Compound	System	Functional	Remark	Result
interface between Pb(001) and LiF(110)	-	r²SCAN+rVV10 with HSE06 band edges	-	n-SBH 6.07 eV
a-AlLaO$_{3}$/Ga$_{2}$AsSb gate stack	-	r²SCAN with hybrid band edges	a learned potential made the glass; this method failed its lab check	electron injection barrier 2.768 eV; hole injection barrier 2.972 eV
SnSb$_{2}$Te$_{4}$(0001) (R$\bar{3}$m) contacted by Ti$_{3}$O(0001) (P$\bar{3}$1c)	-	r²SCAN+rVV10 with HSE06 band edges	this method failed a lab check: a barrier's change between two metals on one substrate	n-SBH -0.29 eV; p-SBH 0.51 eV
Er substituting for Ni at the NiSi(010)/Si(001) interface	incorporated dose: 1.69x10^14 at/cm2	HSE06	another sort of site lies lower; a lone dopant may differ; an idealized interface; the same calculation in r2SCAN failed its lab check	barrier height for electrons (Φ$_{B}$,n) 0.46 eV; hole barrier height 0.69 eV
MgRh/6H-SiC(0001) metal-semiconductor junction	-	r²SCAN with HSE06 band edges	this method failed its lab check	n-SBH 1.28 eV; p-SBH 1.63 eV
Cmcm ScSi(111) on I41/amd ZrSiO4(110)	-	r²SCAN+rVV10 with HSE06 band edges	this method failed a lab check: a barrier's change between two metals on one substrate	n-SBH 1.29 eV; p-SBH 5.20 eV
ZrW$_{2}$/Si(110) metal-semiconductor junction	-	r²SCAN with HSE06 band edges	this method failed its lab check	n-SBH 0.59 eV; p-SBH 0.53 eV
ScNi2Ga on β-Ga2O3(001)	-	r²SCAN with HSE06 band edges	this method failed its lab check	n-SBH 0.03 eV; p-SBH 4.16 eV
InGaP$_{2}$(112) (P$\bar{4}$m2) [zincblende (110)] contacted by MoB(001) (I4$_{1}$/amd)	-	r²SCAN+rVV10 with HSE06 band edges	this method failed a lab check: a barrier's change between two metals on one substrate	n-SBH 0.69 eV; p-SBH 1.09 eV
CdSe(11$\bar{2}$0) (P6$_{3}$mc) contacted by Th(110) (Fm$\bar{3}$m)	-	r²SCAN+rVV10 with HSE06 band edges	this method failed a lab check: a barrier's change between two metals on one substrate	n-SBH -0.27 eV; p-SBH 1.73 eV
interface between Zn(0001) and Ta$_{3}$N$_{5}$(110)	-	r²SCAN+rVV10 with HSE06 band edges	-	n-SBH 0.28 eV
HfGeTe$_{4}$(010) (Cmc2$_{1}$) contacted by TaNi$_{2}$(110) (I4/mmm)	-	r²SCAN+rVV10 with HSE06 band edges	this method failed a lab check: a barrier's change between two metals on one substrate	n-SBH 0.33 eV; p-SBH 0.33 eV
BaMgF$_{4}$(010) (Cmc2$_{1}$) contacted by Mo$_{2}$B(001) (I4/mcm)	-	r²SCAN+rVV10 with HSE06 band edges	this method failed a lab check: a barrier's change between two metals on one substrate	n-SBH 2.20 eV; p-SBH 7.27 eV
Cmcm Y3Ge4(001) on Cmcm InPO4(011)	-	r²SCAN+rVV10 with HSE06 band edges	this method failed a lab check: a barrier's change between two metals on one substrate	n-SBH 0.92 eV; p-SBH 3.61 eV
Gd$_{3}$NbO$_{7}$(010) (Cmcm) contacted by LaNi$_{2}$(100) (Fd$\bar{3}$m)	-	r²SCAN+rVV10 with HSE06 band edges	this method failed a lab check: a barrier's change between two metals on one substrate; 4f levels left out	n-SBH 0.67 eV; p-SBH 3.59 eV
interfacial Co impurity on an titanium lattice site, TiC(111) on 4H-SiC(0001)	incorporated dose: 3.05x10^14 at/cm2	r2SCAN	the cell has a built-in field; a lone dopant may differ; an idealized interface; this method failed its lab check on Si and Ge	barrier height for electrons (Φ$_{B}$,n) 0.81 eV; hole barrier height 1.79 eV
Ga$_{2}$Te$_{5}$(121) (I4/m) contacted by PdAs$_{2}$(100) (Pa$\bar{3}$)	-	r²SCAN+rVV10 with HSE06 band edges	this method failed a lab check: a barrier's change between two metals on one substrate	n-SBH 0.93 eV; p-SBH 0.56 eV
I41/amd Sn(100) on P-43m Cu3VSe4(110)	-	r²SCAN+rVV10 with HSE06 band edges	this method failed a lab check: a barrier's change between two metals on one substrate	n-SBH 0.97 eV; p-SBH 0.73 eV
Cs$_{2}$HgO$_{2}$(001) (I4/mmm) contacted by Mo$_{2}$N(001) (I4$_{1}$/amd)	-	r²SCAN+rVV10 with HSE06 band edges	this method failed a lab check: a barrier's change between two metals on one substrate	n-SBH 2.72 eV; p-SBH 0.69 eV
Si$_{2}$CN$_{4}$(100) (Aea2) contacted by Ti(10$\bar{1}$0) (P6$_{3}$/mmc)	-	r²SCAN+rVV10 with HSE06 band edges	this method failed a lab check: a barrier's change between two metals on one substrate	n-SBH 2.79 eV; p-SBH 2.98 eV
YAu/4H-SiC(000$\bar{1}$) metal-semiconductor junction	-	r²SCAN with HSE06 band edges	this method failed its lab check	n-SBH 1.69 eV; p-SBH 1.45 eV
Y$_{2}$Si$_{2}$O$_{7}$(010) (C2/m) contacted by ZrNi$_{3}$(0001) (P6$_{3}$/mmc)	-	r²SCAN+rVV10 with HSE06 band edges	this method failed a lab check: a barrier's change between two metals on one substrate	n-SBH 2.45 eV; p-SBH 4.17 eV
a-Y$_{0.8}$Al$_{0.2}$O$_{1.5}$/SiGe gate stack	-	r²SCAN with hybrid band edges	a learned potential made the glass; this method failed its lab check	electron injection barrier 2.325 eV; hole injection barrier 2.889 eV
Pb(111) on Si3N4(10−10) (β-silicon nitride structure)	-	r²SCAN+rVV10 with HSE06 band edges	-	n-SBH 3.64 eV